Simulation summary

Calculations on Ba5 P4 (space group Cmce, No. 64) with r2SCAN yield a theoretical density of 4.55 g cm⁻³, an energy above the convex hull of competing phases of -13 meV atom⁻¹ and a crystal binding energy relative to isolated atoms of 3.91 eV/atom. Calculations on Ca1 O2 V1 (space group I41/amd, No. 141) with r²SCAN+U yield a theoretical density of 4.34 g cm⁻³ and an energy above the convex hull of competing phases of 64 meV atom⁻¹. With r2SCAN, we obtain for ordered CaZr0.5Ti0.5GeO5 (space group P-1, No. 2) a theoretical density of 4.31 g cm⁻³, an energy above the convex hull of competing phases of 5 meV atom⁻¹ and a crystal binding energy relative to isolated atoms of 6.09 eV/atom. Calculations on Fe3 Si1 W2 (space group P63/mmc, No. 194) with r2SCAN yield a theoretical density of 12.38 g cm⁻³, an energy above the convex hull of competing phases of -11 meV atom⁻¹, a crystal binding energy relative to isolated atoms of 5.93 eV/atom and a density of states at the Fermi level of 0.52 per eV per atom. Calculations on Fe5 Ga2 Si1 (space group I4/mmm, No. 139) with r2SCAN yield a theoretical density of 7.58 g cm⁻³, an energy above the convex hull of competing phases of 45 meV atom⁻¹, a crystal binding energy relative to isolated atoms of 4.33 eV/atom and a density of states at the Fermi level of 0.54 per eV per atom. With r²SCAN+U, we obtain for Ge1 Ni1 O6 Te1 (space group P-31c, No. 163) a theoretical density of 6.19 g cm⁻³ and an energy above the convex hull of competing phases of 18 meV atom⁻¹. With r2SCAN, we obtain for antiperovskite Ni3InN a theoretical density of 8.96 g cm⁻³, an energy above the convex hull of competing phases of -37 meV atom⁻¹, a crystal binding energy relative to isolated atoms of 4.37 eV/atom and a density of states at the Fermi level of 0.30 per eV per atom. With r2SCAN, we obtain for Mn2 Ni1 (space group I4/mmm, No. 139) a theoretical density of 7.13 g cm⁻³, an energy above the convex hull of competing phases of 4 meV atom⁻¹, a crystal binding energy relative to isolated atoms of 3.90 eV/atom and a density of states at the Fermi level of 0.72 per eV per atom. Calculations on γ-Nb5Si3 with r2SCAN yield a theoretical density of 7.02 g cm⁻³, an energy above the convex hull of competing phases of 107 meV atom⁻¹, a crystal binding energy relative to isolated atoms of 6.40 eV/atom and a density of states at the Fermi level of 0.51 per eV per atom. Experimentally, Nb5Si3 (P63/mcm) has a density of 7.05 g/cm³ (hexagonal, stabilized by carbon, nitrogen and boron). Calculations on Ba2 Cd1 Te3 (space group Pnma, No. 62) with r²SCAN+rVV10 yield a theoretical density of 5.68 g cm⁻³, an energy above the convex hull of competing phases of -5 meV atom⁻¹ and a crystal binding energy relative to isolated atoms of 3.78 eV/atom. Calculations on MnPt4Cu3 (space group R-3m) with r2SCAN yield a theoretical density of 15.25 g cm⁻³, an energy above the convex hull of competing phases of 50 meV atom⁻¹, a crystal binding energy relative to isolated atoms of 4.99 eV/atom and a density of states at the Fermi level of 0.46 per eV per atom. With r2SCAN, we obtain for Hf1 In1 Ir2 (space group I4/mmm, No. 139) a theoretical density of 16.73 g cm⁻³, an energy above the convex hull of competing phases of -9 meV atom⁻¹, a crystal binding energy relative to isolated atoms of 6.52 eV/atom and a density of states at the Fermi level of 0.21 per eV per atom.